DFT results

DFT-HSE06 run on tetragonal CaPtCuGa₂ [No. 119], neutral point defect Cu_{Ga}, 25-atom supercell finished: density of states within about 0.4 eV of the Fermi level = 0.391 states/eV per atom
revM06 run on BeCdZn2S4 [R3m], neutral Cu interstitial, 32-atom cell (remark: doubtful) finished: net spin moment of the cell = 0.250 μB, largest spin moment on one atom = 0.034 μB
r²SCAN+rVV10 run on tetragonal Ta₂Se [No. 129] finished: density of states within about 0.4 eV of the Fermi level = 0.558 states/eV per atom
rev-vdW-DF2 run on Nb3Te2 [Fmmm] finished: density of states within about 0.4 eV of the Fermi level = 0.559 states/eV per atom